Formula & Symmetry & Method & Remark & Magnetic moment [μB/atom] \\
\hline
Na$_3$Dy$_4$CuPd$_{24}$O$_{32}$ & Imm2 & r2SCAN & 4f moments left out & 0.00 \\
OsCeRa$_{2}$O$_{6}$ & Fm$\bar{3}$m & r2SCAN & - & 0.00 \\
ThPdOTe & P4/nmm & HSE06 & - & 0.00 \\
Pt$_{2}$K$_{2}$Te & Fmmm & r2SCAN+rVV10 & - & 0.00 \\
Mg$_{4}$CsP$_{3}$ & P4/mmm & r2SCAN+rVV10 & - & 0.00 \\
Th$_{5}$LaK$_{2}$O$_{11}$N & Pm & HSE06 & - & 0.00 \\
Ta$_{2}$ZnN$_{4}$ & Fd$\bar{3}$m & r2SCAN & - & 0.00 \\
SnCuNaTe$_{2}$ & Pnma & r2SCAN & - & 0.00 \\
Sr$_{9}$Ru$_{16}$O$_{52}$ & P$\bar{1}$ & r2SCAN & - & 0.00 \\
CuSr$_{2}$O$_{2}$Cl & R$\bar{3}$m & r2SCAN & - & 0.00 \\
Sn$_{4}$AlCu$_{3}$Ir$_{2}$Hf$_{5}$ & C2 & r2SCAN & - & 0.00 \\
HfNbSi2SbS & P4/nmm & r2SCAN & - & 0.00 \\